{"formula": "non-crystalline InGaZnO₄ formed by cooling at 270 kelvin per picosecond", "case": "Zn atom (bonded to 4 O; to 5 O without the defect; 3.71 Å from the defect) at an O vacancy holding one H (charge +1; as H on metal; the missing O was bonded to 1 In, 1 Ga and 2 Zn; nearest metals Ga at 1.9 Å, In at 2.2 Å, Zn at 2.3 Å, Zn at 2.5 Å and Zn at 3.6 Å)", "xc": "LAK on r2SCAN geometries", "remark": "such values missed their lab check; a learned potential made the glass; includes a lasting rearrangement of the glass", "⁶⁷Zn NQCC (C_Q) [MHz]": 21.6}